Simulation summary

compound; symmetry; system; functional; remark; result; observed
InAl₂NAs₂; #119; +3% (001) biaxial strain, out-of-plane dimension fixed; HSE06; -; calculated smallest valence-to-conduction band gap at the same k-point 0.401 eV; -
RbVCl₆; #216; lattice fixed to that of KVCl₆; EV93; -; calculated smallest valence-to-conduction band gap at the same k-point 1.039 eV; -
InGa₂Al₃P₆; #115; at p = 1.5 GPa; HSE06; -; calculated smallest valence-to-conduction band gap at the same k-point 2.307 eV; -
NaBiHf₂O₆; #44; uniaxially strained by -2% along [001]; HSE06; -; "calculated smallest valence-to-conduction band gap at the same k-point 4.430 eV; E_strain 2.933 meV atom⁻¹; tension-positive uniaxial stress -3.504 GPa"; -
ZnN₆; #14; +1.5% [010] uniaxial strain, lateral dimensions fixed; r2SCAN+D3(BJ)-ATM; -; calculated smallest valence-to-conduction band gap at the same k-point 4.270 eV; -
IrPSe; #31; -; GGA-PBEsol; -; calculated smallest valence-to-conduction band gap at the same k-point 1.387 eV; -
SnGeO₄; #65; biaxially strained by +1.5% in the (001) plane; B1WC; -; calculated smallest valence-to-conduction band gap at the same k-point 2.441 eV; -
BaZnOSe; Cmcm; -; DSH; -; calculated smallest valence-to-conduction band gap at the same k-point 3.613 eV; -
wurtzite magnesium telluride; #186; -; M06-HF; -; calculated smallest valence-to-conduction band gap at the same k-point 7.506 eV; band gap 3.49 eV (β, wurtzite, direct)
SrCa₂As₂; #164; -; DD-r2SCANH; -; calculated smallest valence-to-conduction band gap at the same k-point 2.845 eV; -
CH₅NO₂; #7; at p = 2 GPa; HSE06+D3(BJ); -; calculated smallest valence-to-conduction band gap at the same k-point 6.412 eV; -
AlVO₄ (aluminum vanadate); #227; -; GW (G₀W₀@r2SCAN); -; calculated smallest valence-to-conduction band gap at the same k-point 5.222 eV; -
BeZn₂Se₃; #156; -; sX-LDA; -; calculated smallest valence-to-conduction band gap at the same k-point 2.857 eV; -
SnB₂O₃Br₂; #157; -; HSE06; -; calculated smallest valence-to-conduction band gap at the same k-point 1.577 eV; -
GaSb₃Se₄Te₂; #160; biaxially strained by +1.6% in the (0001) plane; r²SCAN; doubtful: the gap is so narrow that the bands may be crossed or inverted; calculated smallest valence-to-conduction band gap at the same k-point 0.469 eV; -
Y₃Sc₂GaN₆; #65; lattice fixed to that of Y₃Sc₂InN₆; B3PW91; -; calculated smallest valence-to-conduction band gap at the same k-point 1.552 eV; -
CsKAs₂O₄; #5; lattice fixed to that of CsKSb₂O₄; LDA; doubtful: it relaxed to a cell whose proportions differ from the given one's by over 8%; calculated smallest valence-to-conduction band gap at the same k-point 2.317 eV; -
Na₂Li₂ZrO₄; #12; -; HSE06; -; calculated smallest valence-to-conduction band gap at the same k-point 5.066 eV; -
CsRhSe₂; #164; -; HSEsol; -; calculated smallest valence-to-conduction band gap at the same k-point 2.076 eV; -
B8 barium oxide; -; biaxially strained by -3% in the (112̄0) plane; r²SCAN; -; calculated smallest valence-to-conduction band gap at the same k-point 2.851 eV; unstrained BaO (NaCl type, Fm-3m): smallest direct gap 3.98 eV (single crystal, 2 K, direct gap at X point)
Ga₂AlBP₄; #111; -; evGW@r2SCAN; -; calculated smallest valence-to-conduction band gap at the same k-point 2.132 eV; -
Ag₂PbBr₄; #12; -; LAK; -; calculated smallest valence-to-conduction band gap at the same k-point 3.080 eV; -
Na₃In₃SeS₅; #157; at p = 1 GPa; evGW0@r2SCAN; -; calculated smallest valence-to-conduction band gap at the same k-point 3.343 eV; -
MgZnSSe; #25; +2% (001) biaxial strain, out-of-plane dimension fixed; HSE06; -; "calculated smallest valence-to-conduction band gap at the same k-point 3.001 eV; E_strain 6.859 meV atom⁻¹; average in-plane stress (tensile positive) 2.447 GPa"; -